Formula, Case, Theory, Remark, d_Ru–O of the adsorbed species [Å], "r_max(C–O), adsorbate-internal bonds [Å]"
Ru(dmbd)(CO)3 adsorbed on Ru(0001) precovered with 3.8 CO per nm², "1.59 nm² cell, dmbd: 2,3-dimethylbutadiene", rev-vdW-DF2, a ligand is bound by another atom than usual; an adsorbed state may be short-lived, 2.24, 1.25